Sr2PdAu4Ga3 (No. 115) by r²SCAN → Sr 4d partial density of states at the Fermi level per eV per Sr atom 0.36, Pd 4d partial density of states at the Fermi level per eV per Pd atom 0.26, Au 5d partial density of states at the Fermi level per eV per Au atom 0.097, Ga 4s partial density of states at the Fermi level per eV per Ga atom 0.068, Ga 4p partial density of states at the Fermi level per eV per Ga atom 0.57